Simulation summary

Ti diffusion along the coincidence interface of Cu(111) with β-Si3N4(0001), matched at 9:1 surface cells, rotated by 0°, Si3N4 strained by -0.3% and -0.3% by RPBE (remark: the same calculation in r2SCAN missed its lab check; an idealized interface; may depend on the cell's width) → activation energy difference relative to bulk diffusion, along the easiest direction -0.33 eV, lowest grain-boundary diffusion activation energy relative to bulk, including the segregation energy -1.21 eV